First-principles data

## intermetallic Ta₃Pt (space group Pm-3n), neutral interstitial O, supercell size: 32 atoms
r2SCAN meta-GGA results
maximum host-atom displacement: 0.162 angstrom

## wolframite-type scandium niobate, Ir on the Nb site, substitution level 1/4
r2SCAN meta-GGA results
total spin moment ms of the cell: 2 μ_B
largest atomic spin magnetic moment: 0.934 μ_B